DFT results

At the vdW-DF2 level, CdNa2OTe (P4/mmm, No. 123) shows a heat of formation of -1.14 eV per atom. According to LDA, B5Bi2As2Sb (R3m, No. 160) has a heat of formation of 0.48 eV per atom. According to HSE06, ordered GaP0.5As0.5 (Cm, No. 8) has a heat of formation of -0.48 eV per atom. According to rMS-RPBEl, Mg2CdHgZnS5 (Cm) (remark: doubtful: it includes the strain energy of another functional's geometry) has a heat of formation of -0.81 eV per atom. According to HSE06, Pd2HfLa (P4/mmm, No. 123) (remark: doubtful: it includes the strain energy of another functional's geometry) has a heat of formation of -0.80 eV per atom. According to PET-OMat-S (machine-learned potential), InCu2 (Fd-3m, No. 227) has a heat of formation of -0.03 eV per atom. Experiment gives InCu2 (η, P63/mmc) a formation enthalpy of -24 kJ/mol. According to LDA, Ca2BaO3 (Immm, No. 71) has a heat of formation of -3.07 eV per atom. According to r2SCAN+D3(BJ), Al2GaScO6 (R3m, No. 160) has a heat of formation of -3.06 eV per atom. According to r2SCAN, PbHg5S2Te4 (P3m1) has a heat of formation of -0.17 eV per atom. According to optB88-vdW, ScHfMo4 (F-43m) has a heat of formation of -0.10 eV per atom. At the r2SCAN level, GaBr2I (P6_3/mmc, No. 194) shows a heat of formation of -0.40 eV per atom. According to HSE06, ZnSn2HgTe4 (C2/m, No. 12) has a heat of formation of -0.21 eV per atom. According to MS0, AlInScN3 (P-3m1, No. 164) (remark: doubtful: it includes the strain energy of another functional's geometry) has a heat of formation of -0.95 eV per atom. According to r2SCAN, ZnCu2SiS2Se2 (Fmm2, No. 42) has a heat of formation of -0.58 eV per atom. According to AM05, FeRuZrSc (F-43m, No. 216) has a heat of formation of -0.37 eV per atom. At the rev-vdW-DF2 level, Cd2Al2Ba (I4/mmm, No. 139) shows a heat of formation of -0.24 eV per atom.